{"compound": "ZrSnS2Se2", "space_group": "C2/m", "system": "2D form, 1-layer", "method": "r2SCAN-L", "remark": "doubtful: it includes the strain energy of another functional's geometry", "ΔHf [eV per atom]": -0.98}
{"compound": "HgZn2STe2", "space_group": "P3m1", "system": "neutral sulfur-on-tellurium antisite defect (STe) (next to 3 Hg and 1 Zn), 24 atoms per supercell, pure elements as reference", "method": "r2SCAN+D3(BJ)-ATM+SOC", "remark": "doubtful: it includes the strain energy of another functional's geometry", "defect formation energy [eV]": -0.51}